Calculated properties

When kilchoanite (Ca<sub>3</sub>Si<sub>2</sub>O<sub>7</sub>) is calculated with HSE06, the phonon mean free path at 50% cumulative lattice thermal conductivity at 300 K (BTE, HSE06) is 19.0 nm, the Tr(κ<sub>L</sub>)/3 of the isotope-pure crystal at 300 K from the phonon Boltzmann equation with HSE06 is 2.22 W m⁻¹ K⁻¹ and the four-phonon scattering fraction for heat-carrying phonons at 300 K (BTE, HSE06) is 7.6 %.

When monoclinic CaGd<sub>2</sub>Te<sub>4</sub> (P2/m) is calculated with HSE06, the phonon mean free path at 50% cumulative lattice thermal conductivity at 300 K (BTE, HSE06) is 23.6 nm and the four-phonon scattering fraction for heat-carrying phonons at 300 K (BTE, HSE06) is 8.0 %.

We ran HSE06 on monoclinic GeV<sub>3</sub>O<sub>9</sub> (Cc) and found that its phonon mean free path at 50% cumulative lattice thermal conductivity at 300 K (BTE, HSE06) is 7.6 nm, its four-phonon scattering fraction for heat-carrying phonons at 300 K (BTE, HSE06) is 34.0 % and its increase in lattice thermal conductivity on isotopic purification at 300 K (HSE06) is 0.07 %.

When monoclinic Ca<sub>2</sub>Mn<sub>3</sub>O<sub>8</sub> (C2/m) is calculated with HSE06, the phonon mean free path at 50% cumulative lattice thermal conductivity at 300 K (BTE, HSE06) is 62.3 nm, the four-phonon scattering fraction for heat-carrying phonons at 300 K (BTE, HSE06) is 2.7 % and the κ<sub>L</sub>/κ<sub>L</sub>,bulk for a grain size of 50 nm (HSE06, 300 K) is 46.1 %.